Calculated properties

According to r2SCAN meta-GGA, AuNiBi [F-43m] has a density of states within about 0.4 eV of the Fermi level of 0.486 states/eV per atom.
At the r2SCAN meta-GGA level, TaVMo [Imma] shows a density of states within about 0.4 eV of the Fermi level of 0.503 states/eV per atom and an energy of mixing from TaV2 and TaMo2 in the Fd-3m structure of -110.7 meV/atom.
According to r2SCAN meta-GGA, a neutral Pd vacancy (site 3 of 3) in Pt2Pd5Al [Pbam] (32-atom cell) has a density of states within about 0.4 eV of the Fermi level of 0.976 states/eV per atom.
According to MS0, N_B in Pt3B2 [R-3c] (1 in 16) has a density of states within about 0.4 eV of the Fermi level of 0.217 states/eV per atom.
According to HSE06 hybrid DFT, LaRhSiN [P4/nmm] has a density of states within about 0.4 eV of the Fermi level of 0.267 states/eV per atom.
At the r2SCAN meta-GGA level, Zr_Hf (9-fold site) in Hf3Ni2Ge3 [Cmcm] (8.33% Zr) shows a density of states within about 0.4 eV of the Fermi level of 0.499 states/eV per atom.
According to DFT-LDA, As_Se in rock-salt YSe (1 in 27) has a density of states within about 0.4 eV of the Fermi level of 0.453 states/eV per atom.
At the DFT-LDA level, Ga_Pt in delafossite PtCoO2 (1 in 7) (remark: doubtful) shows a density of states within about 0.4 eV of the Fermi level of 0.284 states/eV per atom.
At the r2SCAN meta-GGA level, Va_Mn^{×} in ScMnFe4 [F-43m] (24-atom cell) shows a density of states within about 0.4 eV of the Fermi level of 0.835 states/eV per atom, a spin polarisation near the Fermi level of -58.33 %, a net spin moment of the cell of 48.66 μB and a largest spin moment on one atom of 3.789 μB.
At the HISS level, a neutral O interstitial in La5SnGe2 [Fmmm] (32-atom cell) shows a density of states within about 0.4 eV of the Fermi level of 0.721 states/eV per atom.
According to DFT (PBEsol), As_Ge (site 1 of 3) in Ba2Mg3AlGe4 [P-4m2] (12.5% As) has a density of states within about 0.4 eV of the Fermi level of 0.208 states/eV per atom.
At the MS0 level, N substituting for O (site 14 of 15) in Ti8O15 [P-1] (1 in 30) shows a density of states within about 0.4 eV of the Fermi level of 0.331 states/eV per atom, a spin polarisation near the Fermi level of 41.40 %, a net spin moment of the cell of 2.993 μB and a largest spin moment on one atom of 0.403 μB.
At the AM05 level, a neutral Si vacancy (site 2 of 2) in BaSrMg2Si2 [P4mm] (24-atom cell) shows a density of states within about 0.4 eV of the Fermi level of 0.417 states/eV per atom.
At the HSE06 hybrid DFT level, Cl_O (4-fold site) in LaMoO4 [C2/c] (1 in 16) shows a density of states within about 0.4 eV of the Fermi level of 0.001 states/eV per atom, a net spin moment of the cell of 5 μB and a largest spin moment on one atom of 1.058 μB.
According to r2SCAN meta-GGA, LaNiAgSi2 [P4/nmm] has a density of states within about 0.4 eV of the Fermi level of 0.353 states/eV per atom.
At the r2SCAN meta-GGA level, Cr_Mo (site 1 of 2) in δ-MoN [P63mc] (1 in 16) shows a density of states within about 0.4 eV of the Fermi level of 0.376 states/eV per atom.